| crystal | symmetry | method | remark | energy of mixing from Ba2Sb and Ba2P in the I4/mmm structure [meV/atom] |
|---|---|---|---|---|
| Ba8SbP3 | Amm2 | r²SCAN | doubtful: the cell and its end members may not have kept one structure | 17.12 |